Computed values

[rev-vdW-DF2 on r2SCAN+rVV10 geometries] amorphous ZnSnO3, reaction Zn-O + H2 → Zn-H + H-O of one molecule with one Zn-O bond, at one 1.99 Å bond picked as typical, with the attacked Zn bonded to 4 O, and the leaving O to 4 Zn at angles of 90°, 109° and 113° to the bond (remark: barely checked against measurements; a learned potential made the glass; other bonds change too; probably about 0.2 eV too low, to judge by coupled cluster on molecules; the search is unsure in glasses with a metal; reducing the cations instead may be far more favourable; includes the molecule's move from another atom, where it may react more easily; a higher saddle may lie on the way): barrier to reaction from the molecule's energetically most favourable state beside the bond = 0.46 eV
[r2SCAN+rVV10] NH2/H-terminated GaN(10-10) (one NH2 per surface Ga, one H per surface N), reaction N-H* + AlMe3 → N-AlMe2* + CH4 (first ligand exchange), in-plane supercell area of 0.99 nm² (remark: this method missed its lab check on barriers): Ea (from the adsorbed state) = 1.16 eV, barrier height measured from the separated reactants = -0.45 eV, transition-state energy relative to the adsorbed products = 1.86 eV
[HSE06-D3(BJ)//r2SCAN+rVV10] InN(0001) with H background coverage around the reaction site, reaction OH* + H* → O* + H2(g) (elimination from an adsorbed fragment; the group's H leaves with the other site's H) at two neighbouring top atoms (In-OH and In-H), H-covered to 0.75 monolayer, 1.30 nm² periodic surface cell (remark: not checked against measurements; the surface rearranged as it relaxed): activation energy = 1.47 eV, barrier for the back reaction of the adsorbed products = 0.37 eV
[rev-vdW-DF2//r2SCAN+rVV10] fluorinated wz-ZnO(10-10), 11.9 F nm⁻², ligand transfer F* + B(NMe2)3 → NMe2* + BF(NMe2)2, which hands NMe2 to a top Zn atom (originally bonded to 4 F and 1 O), surface area of 1.34 nm² per cell (remark: r2SCAN+rVV10 missed its lab check on barriers; a structure isn't fully relaxed; its electronic state is in doubt; other bonds change too; the path was followed in a higher electronic state; the surface is metastable, as it has a lower form): intrinsic activation energy (relative to the adsorbed reactant) = 1.13 eV, ETS − E_separated reactants = 0.21 eV, ETS − E_products(ads) = 1.08 eV
[HSE06-D3(BJ)//r2SCAN+rVV10 with a ωB97M-V cluster correction] Ge(110):H (1 H per top Ge), etch step (*Ge)(*GeH)Ge(OH)2 + H2O(g) → (*Ge)Ge(OH)3 + *GeH2 (H2O breaking the Ge-Ge chain bond; once the site has reacted with 1 H2O), simulation cell of 1.36 nm² (remark: r2SCAN+rVV10 missed its lab check on barriers): energy barrier from the adsorbed reactants to the transition state = 1.84 eV, energy of the transition state with respect to the infinitely separated reactants = 1.40 eV, reverse barrier = 0.99 eV
[r2SCAN on r2SCAN+rVV10 geometries] vitreous As2Se3, reaction Se-Se + HCl → Se-Cl + H-Se of one molecule with one Se-Se bond, for the bond with the lowest-energy transition state found (remark: barely checked against measurements; a learned potential made the glass; probably about 0.2 eV too low, to judge by coupled cluster on molecules): barrier to reaction from the molecule's energetically most favourable state beside the bond = 0.58 eV
[r2SCAN+rVV10] bare (10-10)-oriented AlN substrate, etch step COF2(g) → COF (on 1 Al and 1 N) + F (on 1 Al), with the surface's Al-N formed, and Al-N parted (COF2 breaking its C-F bond), simulation cell of 0.93 nm² (remark: not checked against measurements; crowded by its periodic images; no saddle was found): energy barrier measured from the path's initial state = 0.00 eV
[HSE06-D3(BJ)//r2SCAN+rVV10] Si(110), with one H on each top Si atom, etch step Br2(g) → Br (held as an anion, near the surface but with no covalent bond to it) + Br (on the site's own Si and its neighbour Si), with the surface's Si-Si (the named bond) parted (the first reaction of Br2 near the Si-Si chain bond of (*Si)(*SiH)SiBr2; once the site has reacted with 1 HBr), 1.25 nm² cell (remark: r2SCAN+rVV10 missed its lab check on barriers; another bond may react more easily): energy barrier from the adsorbed reactants to the transition state = 0.64 eV, energy of the transition state with respect to the infinitely separated reactants = 0.22 eV, reverse barrier = 0.39 eV, overall activation energy (maximum energy increase from any state to any subsequent state) = 0.64 eV
[rev-vdW-DF2//r2SCAN+rVV10] bare rutile TiO2(110), etch step SF6(g) → F (on 1 Ti) + SF5 (on 1 O) (SF6 breaking its S-F bond), 1.15 nm² cell (remark: not checked against measurements; its electronic state is in doubt; sensitive to the slab's thickness; the saddle may be that of another motion): intrinsic activation energy (relative to the adsorbed reactant) = 1.58 eV, ETS − E_separated reactants = 1.27 eV, reverse barrier = 2.66 eV, overall energy barrier (largest energy rise from any state to any later state) = 1.58 eV
[HSE06-D3(BJ)//r2SCAN+rVV10] NH2/NH-terminated β-Si3N4(10-10) (4.5 NH2/nm², 4.5 NH/nm²), etch step (*N)3Si(NH2) + HF(g) + H2O(g) → (*N)3SiF + H2O(g) + NH3(g) (HF replacing NH2, with H2O as the proton's relay), simulation cell of 1.32 nm² (remark: r2SCAN+rVV10 missed its lab check on barriers; a proton is already shared or passed in the adsorbed state): energy barrier from the adsorbed reactants to the transition state = 0.95 eV
[HSE06-D3(BJ)//r2SCAN+rVV10] fluorinated β-Ga2O3(010), with 11.6 F per nm², ligand transfer F* + HBr → Br* + HF, which hands Br to a top Ga atom (originally bonded to 3 F and 2 O), 1.37 nm² cell (remark: r2SCAN+rVV10 missed its lab check on barriers; the barrier may be largely the molecule's release from another site; the surface is metastable, as it has a lower form): forward activation barrier from an intermediate state = 0.09 eV
[r2SCAN+rVV10] zinc blende ZnS(110), unpassivated, etch step CH3F(g) → CH3 (on 1 S) + F (on 1 Zn) (CH3F breaking its C-F bond), surface area of 1.22 nm² per cell (remark: not checked against measurements): intrinsic activation energy (relative to the adsorbed reactant) = 1.11 eV, ETS − E_separated reactants = 0.62 eV, reverse barrier = 1.04 eV, overall energy barrier (largest energy rise from any state to any later state) = 1.11 eV
[r2SCAN+rVV10] bare InSb(110), reaction Sb(CH3)3(g) → Sb(CH3)2* + CH3* (dissociative adsorption; Sb(CH3)2 goes to the Sb atom and CH3 to the In atom) at two bonded surface atoms (bare In and bare Sb), A = 1.80 nm² per surface cell (remark: this method missed its lab check on barriers): activation barrier from the adsorbed state = 1.79 eV, ETS − E(separated reactants) = 0.82 eV, reverse barrier = 1.67 eV
[rev-vdW-DF2//r2SCAN+rVV10] H-saturated diamond(100)-(2×1) dimer rows, one H per dimer atom, etch step (*C)2(*CH)CH + I(g) → (*C)2(*CH)C• + HI(g) (I• taking H), surface area of 1.01 nm² per cell (remark: r2SCAN+rVV10 missed its lab check on barriers; no saddle was found; semilocal DFT tends to lower or remove radicals' barriers; the gas has taken charge in one state, which semilocal DFT tends to put too low): intrinsic activation energy (relative to the adsorbed reactant) = 1.81 eV
[r2SCAN+rVV10] vitreous La2Si2O7, reaction Si-O + NH3 → Si-NH2 + H-O of one molecule with one Si-O bond, averaged over 2 representative bonds (remark: barely checked against measurements; a learned potential made the glass; probably about 0.2 eV too low, to judge by coupled cluster on molecules; the search is unsure in glasses with a metal; at some sites the attacked bond doesn't fully break; a higher saddle may lie on the way; includes the molecule's move from another atom, where it may react more easily): barrier to reaction from the molecule's energetically most favourable state beside the bond = 1.82 eV
[r2SCAN+rVV10] clean Pt(111) surface, etch step CF4(g) → CF3 (on 1 Pt) + F (on 1 Pt) (CF4 breaking its C-F bond), surface area of 1.07 nm² per cell (remark: not checked against measurements; its electronic state is in doubt): intrinsic activation energy (relative to the adsorbed reactant) = 2.56 eV, ETS − E_separated reactants = 2.29 eV, reverse barrier = 2.18 eV, overall energy barrier (largest energy rise from any state to any later state) = 2.56 eV